Calculated properties

PET-MAD-S 1.6 (machine-learned potential) run on ordered HgS0.75Te0.25 (Pmn2_1) finished: arithmetic mean of the Voigt and Reuss shear moduli = 13.30 GPa, Young's modulus E in the Hill approximation = 36.64 GPa, maximum zone-centre phonon frequency ω_max of the modelled cell = 267.4 cm⁻¹, isotropic Poisson ratio (VRH) = 0.378, longitudinal wave speed cL in a polycrystal = 2.993 km s⁻¹, transverse acoustic velocity vT in polycrystalline form = 1.328 km s⁻¹